First-principles data

compound & system & method & remark & Si site-projected magnetic moment inside the PAW augmentation sphere, defect charge +3 [μ_B] & Si site-projected magnetic moment inside the PAW augmentation sphere, defect charge 0 [μ_B] & Si site-projected magnetic moment inside the PAW augmentation sphere, defect charge -1 [μ_B] \\
\hline
CdI2-type hafnium(IV) sulfide & Si$_{S}$ center & r2SCAN+rVV10 & the spin is unsure; this charge state isn't settled & 0.02 & 0.41 & 0.20 \\